{"compound": "amorphous SiO2 with 4.1 F per nm²", "system": "C atom (bonded to H and 2 C; one of 3 alike) of intact adsorbed pyridine, coverage 0.69 per nm²", "method": "r²SCAN ΔSCF on r²SCAN+rVV10 geometries", "remark": "not checked against measurements; one small patch, and a learned potential made the glass; the surface is metastable, as it has a lower form", "core-level C 1s binding-energy shift (relative to C bonded to H and 2 C in gaseous pyridine, 1.39 and 1.39 Å from its heavy neighbours) [eV]": 0.93, "initial-state part of the C 1s shift (relative to C bonded to H and 2 C in gaseous pyridine, 1.39 and 1.39 Å from its heavy neighbours) [eV]": 1.61, "final-state (screening) part of the C 1s shift (relative to C bonded to H and 2 C in gaseous pyridine, 1.39 and 1.39 Å from its heavy neighbours) [eV]": -0.68}